{"compound": "SiSeS", "space_group": "P21/c", "system": "positive charge carriers (holes)", "method": "r2SCAN+SOC", "Seebeck coefficient (1e+18 cm⁻³ doping, 900 K) [uV/K]": 829, "Seebeck coefficient (1e+19 cm⁻³ doping, 900 K) [uV/K]": 630, "Seebeck coefficient (1e+20 cm⁻³ doping, 900 K) [uV/K]": 432, "Seebeck coefficient (1e+21 cm⁻³ doping, 900 K) [uV/K]": 232}
{"compound": "HfTiO4", "space_group": "I41/a", "system": "positive charge carriers (holes)", "method": "HSE06+SOC", "Seebeck coefficient (1e+18 cm⁻³ doping, 900 K) [uV/K]": 835, "Seebeck coefficient (1e+19 cm⁻³ doping, 900 K) [uV/K]": 636, "Seebeck coefficient (1e+20 cm⁻³ doping, 900 K) [uV/K]": 439, "Seebeck coefficient (1e+21 cm⁻³ doping, 900 K) [uV/K]": 247}
{"compound": "RbSb2(PO4)(SO4)2", "space_group": "P-1", "system": "n-type carriers", "method": "HSE06+SOC", "Seebeck coefficient (1e+18 cm⁻³ doping, 900 K) [uV/K]": -715, "Seebeck coefficient (1e+19 cm⁻³ doping, 900 K) [uV/K]": -517, "Seebeck coefficient (1e+20 cm⁻³ doping, 900 K) [uV/K]": -319, "Seebeck coefficient (1e+21 cm⁻³ doping, 900 K) [uV/K]": -129}
{"compound": "BaTeO4", "space_group": "P21/c", "system": "positive charge carriers (holes)", "method": "HSE06+SOC", "Seebeck coefficient (1e+18 cm⁻³ doping, 900 K) [uV/K]": 813, "Seebeck coefficient (1e+19 cm⁻³ doping, 900 K) [uV/K]": 615, "Seebeck coefficient (1e+20 cm⁻³ doping, 900 K) [uV/K]": 417, "Seebeck coefficient (1e+21 cm⁻³ doping, 900 K) [uV/K]": 223}
{"compound": "Zr3Ni2Pd2Sb4", "space_group": "Pm", "system": "n-type carriers", "method": "HSE06+SOC", "Seebeck coefficient (1e+18 cm⁻³ doping, 900 K) [uV/K]": -23, "Seebeck coefficient (1e+19 cm⁻³ doping, 900 K) [uV/K]": -23, "Seebeck coefficient (1e+20 cm⁻³ doping, 900 K) [uV/K]": -25, "Seebeck coefficient (1e+21 cm⁻³ doping, 900 K) [uV/K]": -35}
{"compound": "KSr(CO3)F", "space_group": "P-6m2", "system": "positive charge carriers (holes)", "method": "HSE06+SOC", "Seebeck coefficient (1e+18 cm⁻³ doping, 900 K) [uV/K]": 753, "Seebeck coefficient (1e+19 cm⁻³ doping, 900 K) [uV/K]": 554, "Seebeck coefficient (1e+20 cm⁻³ doping, 900 K) [uV/K]": 356, "Seebeck coefficient (1e+21 cm⁻³ doping, 900 K) [uV/K]": 158}
{"compound": "Sn3(PO4)F3", "space_group": "R3", "system": "positive charge carriers (holes)", "method": "r2SCAN+SOC", "Seebeck coefficient (1e+18 cm⁻³ doping, 900 K) [uV/K]": 839, "Seebeck coefficient (1e+19 cm⁻³ doping, 900 K) [uV/K]": 640, "Seebeck coefficient (1e+20 cm⁻³ doping, 900 K) [uV/K]": 442, "Seebeck coefficient (1e+21 cm⁻³ doping, 900 K) [uV/K]": 242}
{"compound": "Ag2InGaTe4", "space_group": "I-4", "system": "positive charge carriers (holes)", "method": "r2SCAN+SOC", "remark": "The undoped crystal's own electrons and holes change the coefficient by 10 μV/K or more up to 10¹⁸ per cm³ at 600 K and up to 10¹⁹ at 900 K, and the second set's often at heavier doping and lower temperature too. Those values hang on the gap, and on giving electrons and holes the same relaxation time. r2SCAN usually makes a gap too narrow. HSE06 gives these bands a gap of 0.93 eV", "Seebeck coefficient (1e+18 cm⁻³ doping, 900 K) [uV/K]": 76, "Seebeck coefficient (1e+19 cm⁻³ doping, 900 K) [uV/K]": 402, "Seebeck coefficient (1e+20 cm⁻³ doping, 900 K) [uV/K]": 232, "Seebeck coefficient (1e+21 cm⁻³ doping, 900 K) [uV/K]": 92}
{"compound": "Zn5SeS4", "space_group": "P3m1", "system": "holes", "method": "HSE06+SOC", "Seebeck coefficient (1e+18 cm⁻³ doping, 900 K) [uV/K]": 559, "Seebeck coefficient (1e+19 cm⁻³ doping, 900 K) [uV/K]": 364, "Seebeck coefficient (1e+20 cm⁻³ doping, 900 K) [uV/K]": 192, "Seebeck coefficient (1e+21 cm⁻³ doping, 900 K) [uV/K]": 69}
{"compound": "Ba3SiS5", "space_group": "Pnma", "system": "positive charge carriers (holes)", "method": "HSE06+SOC", "Seebeck coefficient (1e+18 cm⁻³ doping, 900 K) [uV/K]": 789, "Seebeck coefficient (1e+19 cm⁻³ doping, 900 K) [uV/K]": 591, "Seebeck coefficient (1e+20 cm⁻³ doping, 900 K) [uV/K]": 393, "Seebeck coefficient (1e+21 cm⁻³ doping, 900 K) [uV/K]": 194}
{"compound": "layered perovskite Sr2Nb2O7", "space_group": "Cmc21", "system": "n-type carriers", "method": "r2SCAN+SOC", "Seebeck coefficient (1e+18 cm⁻³ doping, 900 K) [uV/K]": -706, "Seebeck coefficient (1e+19 cm⁻³ doping, 900 K) [uV/K]": -508, "Seebeck coefficient (1e+20 cm⁻³ doping, 900 K) [uV/K]": -314, "Seebeck coefficient (1e+21 cm⁻³ doping, 900 K) [uV/K]": -143}
{"compound": "Zn2VN3", "space_group": "Cmc21", "system": "electrons", "method": "HSE06+SOC", "Seebeck coefficient (1e+18 cm⁻³ doping, 900 K) [uV/K]": -620, "Seebeck coefficient (1e+19 cm⁻³ doping, 900 K) [uV/K]": -422, "Seebeck coefficient (1e+20 cm⁻³ doping, 900 K) [uV/K]": -233, "Seebeck coefficient (1e+21 cm⁻³ doping, 900 K) [uV/K]": -93}